Calculated properties

Task: estimate the rMS-RPBEl result for Cs2TaSI5 (I4mm, No. 107) (remark: doubtful).
Answer: hole effective mass mh* harmonically averaged over directions 1.735 m_e

Task: estimate the r2SCAN+rVV10 result for Zr3Sn2S5Se5 (P3m1, No. 156).
Answer: hole effective mass mh* harmonically averaged over directions 0.293 m_e